First-principles data

optB88-vdW run on rhombohedral TiSnB2Se6 [R-3, rhombohedral] finished: magnetization M = 0.00 Bohr magnetons per atom
Boltzmann equation in r²SCAN run on tetragonal BaLa2CoS5 [I4/mcm, tetragonal] finished: Wigner coherence term as a fraction of the total lattice thermal conductivity at room temperature (r2SCAN, Boltzmann transport) = 15.00 %, average phonon linewidth-to-frequency ratio at room temperature from the Boltzmann transport equation with r2SCAN = 3.00 %
r2SCAN run on (10-10) hexagonal VPd3 surface [P6_3/mmc, hexagonal] finished: γ_surf = 1.74 J/m2
r2SCAN run on Pb3GeO4 [I-43m] finished: D_calc = 8.90 g/cm^3, energy relative to competing phases = 305 meV/atom, total DOS at the Fermi energy = 0.32 per eV per atom
Boltzmann equation in r²SCAN+rVV10 run on monoclinic Tl2InGaTe4 [C2/c, monoclinic] finished: average phonon linewidth-to-frequency ratio at room temperature from the Boltzmann transport equation with r2SCAN = 14.04 %
r²SCAN+D4 run on Y2NH2 [P-3m1] finished: bulk modulus B0 = 121 GPa
r2SCAN run on triclinic Sc7Ti4N12 [P-1, triclinic] finished: heat of formation = -2.00 eV/atom
r²SCAN+rVV10 run on rhombohedral Li12Mg4Pd5Ge5Te3 [R3m, rhombohedral] finished: modulus of rigidity (G) = 28 GPa, modulus of elasticity = 71 GPa
Meep, on r²SCAN+U with the gap of HSE06 run on monoclinic Mg2CrNb2O8 [P2_1/c, monoclinic] finished: wire-grid PER at 193 nm = 37.0 dB, transmittance of the wire-grid polariser at a wavelength of 193 nm = 23 %
isotropic Eliashberg theory in PBEsol run on trigonal Mo2Tc [P-3m1, trigonal] finished: superconducting critical temperature Tc from the isotropic Eliashberg equations = 22.7 K
r2SCAN run on (211) tetragonal Ta4PtP surface [P4/mcc, tetragonal] finished: γ_surf = 2.32 J/m2
r2SCAN run on trigonal Ni2Be3Si [P31m, trigonal] finished: D_calc = 5.14 g/cm^3, E_coh = 4.57 eV/atom, total DOS at the Fermi energy = 0.201 per eV per atom
PBEsol run on hexagonal Pd2Si [P-62m, hexagonal] finished: D_calc = 9.61 g/cm^3, energy relative to competing phases = -119 meV/atom, total DOS at the Fermi energy = 0.20 per eV per atom [experiment: density 9.6 g/cm³]
r2SCAN run on NaCa3Gd4Ti3Ta4NbO28 [P1] finished: heat of formation = -3.36 eV/atom
r²SCAN+U run on (01-11) trigonal CaNb2O6 surface [P-3, trigonal] finished: ionization potential (IP) = 7.52 eV
DD-r²SCANH with spin-orbit coupling run on HgZn3Te4 [Pmn21] finished: calculated band gap Eg = 1.54 eV
r2SCAN run on (101) orthorhombic Rb2CdZn2GeTe6 surface [P2_12_12_1, orthorhombic] finished: γ_surf = 0.18 J/m2
r²SCAN+rVV10 run on cubic Na4Li7CuP4 [P-43m, cubic] finished: magnetization M = 0.00 Bohr magnetons per atom
r²SCAN+rVV10 run on tetragonal Pb2PoTe [P4/mmm, tetragonal] finished: D_calc = 8.85 g/cm^3, energy relative to competing phases = 4 meV/atom, E_coh = 3.20 eV/atom
G0W0 from r²SCAN run on cubic CoScI [F-43m, cubic] finished: G0W0 electron lifetime at 2 eV = 3.2 fs, hot-electron inelastic mean free path at 2 eV calculated with G0W0 = 0.9 nm, hot-electron inelastic mean free path at 5 eV calculated with G0W0 = 0.5 nm, hot-hole lifetime at 2 eV (G0W0) = 7.7 fs, hole λ_inel (2 eV, G₀W₀) = 0.9 nm
r2SCAN run on NaMo3Tc3Te3Se5 [R3] finished: EPC constant λ at a p-type doping level of 0.1 holes/atom (r2SCAN) = 3.05, Allen–Dynes log-average phonon frequency (0.1 holes/atom, r2SCAN) = 9.5 meV, r2SCAN-based critical temperature for superconductivity in anisotropic theory under p-type doping of 0.1 holes per atom = 28.0 K, superconducting Tc at 0.1 holes/atom (r2SCAN) = 28.4 K
HSE06 with spin-orbit coupling, on the junction's k-mesh run on rhombohedral InGeAsS [R3m, rhombohedral], donors: 5, acceptors: 5, bias: 0.3 finished: calculated junction material's electronic gap including spin–orbit effects = 1.42 eV
r2SCAN run on rhombohedral BaSr3In6Ga2Ge15 [R3, rhombohedral] finished: D_calc = 5.53 g/cm^3, energy relative to competing phases = 39 meV/atom, E_coh = 3.45 eV/atom
Boltzmann equation in PET-MAD, on a structure that the potential relaxed and DFT didn't run on triclinic Ga2OF4 [P-1, triclinic], temperature: 300 finished: MLIP-BTE ⟨κ_lat⟩ at room temperature = 3.88 W/m-K, lattice contribution to the thermal conductivity at room temperature, maximum over all directions (Boltzmann transport, machine-learnt potential) = 5.92 W/m-K, lattice contribution to the thermal conductivity at room temperature, minimized over direction (Boltzmann equation, ML interatomic potential) = 2.76 W/m-K, max/min LTC anisotropy at room temperature (MLIP-BTE) = 2.15, isotopically pure mean κL at room temperature (MLIP, BTE) = 3.89 W/m-K, mean relative phonon linewidth at room temperature (BTE, machine-learning potential) = 3.20 %